Simulation summary

crystal	space group	system	method	remark	result
NaCl-type tin selenide	-	+1.5% biaxial strain parallel to (001), zero out-of-plane strain	LDA	-	energy relative to the unstrained cell 4.522 meV/atom; mean in-plane stress, positive in tension 2.327 GPa
WMoN2	P3m1	+1.5% biaxial strain in the (0001) plane	PBE	doubtful	energy relative to the unstrained cell 8.145 meV/atom
Cd3Zn3Se2Te4	P3m1	uniaxial strain ε = +2% along [1-100]	Stillinger-Weber (force field)	-	energy relative to the unstrained cell 2.198 meV/atom; uniaxial stress, positive in tension 1.245 GPa
CaZnO2	P3m1	under biaxial strain of +2% in the (0001) plane	rigid-ion Morse (force field)	-	energy relative to the unstrained cell 6.568 meV/atom; mean in-plane stress, positive in tension 4.538 GPa
NaCl-type lanthanum arsenide	-	under biaxial strain of -1% in the (001) plane	r2SCAN	-	energy relative to the unstrained cell 3.444 meV/atom; mean in-plane stress, positive in tension -1.869 GPa
SnSi2Ge3	Imm2	uniaxial strain ε = -1% along [010]	PBEsol	-	energy relative to the unstrained cell 0.954 meV/atom; uniaxial stress, positive in tension -1.251 GPa
BiSbSe2Te	R3m	under biaxial strain of +2.4% in the (0001) plane	PBE+D3(BJ)	-	energy relative to the unstrained cell 7.606 meV/atom; mean in-plane stress, positive in tension 1.720 GPa
Sn2S3Se	P3m1	+0.5% biaxial strain in the (0001) plane	optB88-vdW	-	energy relative to the unstrained cell 0.479 meV/atom; mean in-plane stress, positive in tension 0.619 GPa
Sn2GeSi	Pmm2	under biaxial strain of +1% in the (001) plane	GFN1-xTB (tight binding)	-	energy relative to the unstrained cell 1.253 meV/atom; mean in-plane stress, positive in tension 0.737 GPa
NbMoRuCo	Pmmm	+2.4% biaxial strain in the (001) plane	PBE	doubtful	energy relative to the unstrained cell 9.998 meV/atom
skutterudite LaRu4P12	-	uniaxial strain ε = +1% along [001]	PET-MAD-S 1.6 (machine-learned potential)	-	energy relative to the unstrained cell 1.248 meV/atom; uniaxial stress, positive in tension 2.529 GPa
MgLaTl	P-62m	+1.6% axial strain along [11-20] at fixed cross-section	PET-OMAD-S (machine-learned potential)	-	energy relative to the unstrained cell 0.980 meV/atom; uniaxial stress, positive in tension 0.860 GPa